Calculated properties

At the r2SCAN-D4//ωB97X-D3(BJ) level, the gas-phase dissociative electron attachment e⁻ + NbO(OH) → NbO⁻ + OH (remark: not checked against measurements) shows a 0 K thermochemical limit for the reaction of 3.77 eV.

At the ωB97M-V//ωB97X-D3(BJ) level, the gas-phase reaction MoF2Cl4⁻ → MoF2Cl3⁻ + Cl (remark: not checked against measurements; far from the other functionals) shows a 0 K dissociation energy of 2.25 eV.

According to PBEsol ΔSCF on r2SCAN+rVV10 geometries, a surface O atom (bonded to 2 Ga, and to Zn of the adsorbate; 1.2 Å below the adsorbate-free surface's top heavy atom) beside the adsorbed product of the step O-ZnEt* + H2O → O-Zn(OH)* + C2H6 (earlier: ZnEt2 binds at O-H and loses Et as C2H6) on a-InGaZnO4 with OH coverage of 6.9 nm⁻² (adsorbed at a surface density of 0.86 × 10¹⁴ per cm²) (remark: its lab check passed, but had no case like this; one small patch, and a learned potential made the glass; the surface is metastable, as it has a lower form; the product may have lower forms) has a binding energy Eb of the oxygen 1s level with respect to the vacuum level of the surface without adsorbates (calibrated to one measured line) of 535.80 eV and an O 1s binding energy shift relative to the substrate peak of 1.15 eV.

At the HSE06 on r2SCAN geometries level, the 12 Ga atoms in a-InGaZnO (In:Ga:Zn = 1:1:4) (no defects, quench #1) (remark: such values missed their lab check; a learned potential made the glass) shows an average magnitude of the ⁷¹Ga quadrupole coupling constant C_Q over all Ga atoms of 16.2 MHz and an average magnitude of C_Q(⁷¹Ga) for the 11 Ga atoms bonded to 4 O of 15.7 MHz.